Computed values

the aqueous cleavage of the Ti-N bond of Ti(OH)3-NH2 (a cluster model of the oxidised surface of a nitride of Ti) by HF with H3O⁺ (3 further explicit waters, etchant at 1 mol/L, its parts already together, a path on which the metal first binds the new group) was studied in ωB97M-V/C-PCM//B3LYP-D4 (remark: this method missed its lab check; the change with temperature is unreliable; the metal has fewer neighbors than in many solids, so may react far more easily than its film; the metal may hold too few waters; ωB97M-V's barriers on metals are below measured ones), where its log10 k (Eyring, per bond, k in s⁻¹, 80 °C, 1 M preassociated etchant) equals 6.1. the aqueous cleavage of the Si-N bond of Si(OH)3-NHSiH3 (a cluster model of silicon nitride) by NH2O⁻ (3 further explicit waters, etchant at 1 mol/L, associative path) was studied in PBE0-D3(BJ)/SMD//B3LYP-D4 (remark: this method missed its lab check; the change with temperature is unreliable; ωB97M-V's Si-N barriers are far below those from measured etch rates), where its decadic logarithm of the Eyring–Polanyi rate per bond in s⁻¹ at 80 °C with etchant at 1 mol dm⁻³ equals 4.0. Within ωB97M-V/C-PCM//B3LYP-D4, the aqueous cleavage of the Si-N bond of Si(NHSiH3)(OH)2-NHSiH3 (a cluster model of silicon nitride) by H3PO4 (3 further explicit waters, etchant at 1 mol/L, associative path) (remark: this method missed its lab check; the change with temperature is unreliable; ωB97M-V's Si-N barriers are far below those from measured etch rates) is found to have a decadic logarithm of the Eyring–Polanyi rate per bond in s⁻¹ at 80 °C with etchant at 1 mol dm⁻³ of 4.8 and a decadic logarithm of the Eyring–Polanyi rate per bond in s⁻¹ at 160 °C with etchant at 1 mol dm⁻³ of 4.1. Within LC-ωPBE-D3(BJ)/SMD//B3LYP-D4, H3PO4-assisted hydrolysis of the Si–F bond in Si(OSiH3)3–F (a cluster model of fluorinated SiO2) in aqueous solution (extra explicit waters: 3, etchant: 1 M, mechanism: associative) (remark: this method missed its lab check; the change with temperature is unreliable) is found to have a decadic logarithm of the Eyring–Polanyi rate per bond in s⁻¹ at 80 °C with etchant at 1 mol dm⁻³ of 1.0 and a decadic logarithm of the Eyring–Polanyi rate per bond in s⁻¹ at 160 °C with etchant at 1 mol dm⁻³ of 1.1.